Calculated properties

transition-state theory on r2SCAN+rVV10 gives MoCl5 adsorbed on a full inhibitor layer of butanoic acid (bound by nPrCOOH → C4H7O2* + ½ H2; 5.6 per nm²) on clean (100)-oriented TiN surface (1.78 nm² periodic slab model) (remark: not checked against measurements; each molecule is taken to wait as the bound ion; the adsorbed precursor is ionized, so this holds only at about one per cell; with estimated vibrations) an Arrhenius activation energy for molecular desorption (400 °C) of 1.67 eV, a log10 of the attempt frequency for molecular desorption in s⁻¹ at 400 °C of 16.8, a log10 of the first-order rate constant for molecular desorption in s⁻¹ at 250 °C of 0.7, a log10 of the first-order rate constant for molecular desorption in s⁻¹ at 400 °C of 4.3 and a log10 of the first-order rate constant for molecular desorption in s⁻¹ at 550 °C of 6.6.
transition-state theory on ωB97M-V//r2SCAN+rVV10 predicts that the reaction MoCp2H2 → MoH(C5H5)2* + H* (MoCp2H2 = bis(cyclopentadienyl)dihydridomolybdenum) on amorphous HfO2 with 6.7×10¹⁴ OH/cm² (lateral cell area 1.19 nm², under 10 Pa of gas) (remark: r2SCAN+rVV10 missed its lab check on sticking probabilities; from a constrained structure, not a true saddle; one patch of a glass that a learned potential made; with estimated vibrations) has a log10[k(250 °C)/s⁻¹] for the adsorbed precursor state reacting of -13.0.
transition-state theory on optB88-vdW//r2SCAN+rVV10 predicts that the reaction Hf(NMe2)4 → C8H23HfN4* + H* (by C-H scission, on the surface's metal atoms; Hf(NMe2)4 = tetrakis(dimethylamido)hafnium) at a full inhibitor layer of (dimethylamino)trimethylsilane (bound by SiMe3(NMe2) → SiC3H9* + C2H6N*; 1.1 per nm²) on Ru(0001)-(2×2)-O (0.25 ML, hcp sites) (lateral cell area 1.76 nm², under 10 Pa of gas) (remark: not checked against measurements; assumes that the H is carried off; the inhibitors move aside, over an unknown barrier; with estimated vibrations) has a base-10 logarithm of the per-site net rate in s⁻¹ at 150 °C, assuming no competing reactions of -4.4, a base-10 logarithm of the per-site net rate in s⁻¹ at 250 °C, assuming no competing reactions of -4.7 and a base-10 logarithm of the per-site net rate in s⁻¹ at 350 °C, assuming no competing reactions of -4.8.
transition-state theory on optB88-vdW//r2SCAN+rVV10 gives the reaction C4H7O2* + H2O → nPrCOOH + OH* at a full inhibitor layer of butanoic acid (bound by nPrCOOH + OH* → C4H7O2* + H2O; 3.4 per nm²) on amorphous SiO2 with 4.1×10¹⁴ OH/cm² (lateral cell area 1.45 nm², under 10 Pa of gas) (remark: r2SCAN+rVV10 missed its lab check on layers' densities and losses; one patch of a glass that a learned potential made; the slab has a lower form) an Arrhenius activation energy of the gaseous product's desorption step, 250 °C of 1.27 eV and a log10 k_des (k_des in s⁻¹) for the gaseous product at 250 °C of 6.8.
transition-state theory on optB88-vdW//r2SCAN+rVV10 predicts that (benzene)(1,3-cyclohexadiene)ruthenium adsorbed on a full inhibitor layer of aniline (bound by aniline → C6H6N* + ½ H2; 5.4 per nm²) on clean copper (111) surface (lateral cell area 1.48 nm², under 10 Pa of gas) (remark: not checked against measurements; with estimated vibrations) has a log10 of the equilibrium site occupancy (fraction of sites) by the intact molecule at 250 °C, neglecting reactions of -8.9.
transition-state theory on rev-vdW-DF2//r2SCAN+rVV10 predicts that the reaction SiH3(NSi2H6) → SiH3* + NSi2H6* at a full inhibitor layer of aniline (bound by aniline → C6H6N* + ½ H2; 2.7 per nm²) on clean tungsten (110) surface (lateral cell area 1.48 nm², under 10 Pa of gas) (remark: not checked against measurements; an unconfirmed saddle; other bonds change too; the true top may be higher; with estimated vibrations) has a log10[k(250 °C)/s⁻¹] for the adsorbed precursor state reacting of 11.8, a log10(k_−1/s⁻¹) for the reverse step at 250 °C of 9.6 and a log10(r_fwd / s⁻¹) per site at 250 °C, reverse reaction neglected of 4.2.